Simulation summary

* La2Ni2Ga in C2/c: PBEsol lowest zone-centre optic mode frequency (negative when imaginary) 61.63 cm⁻¹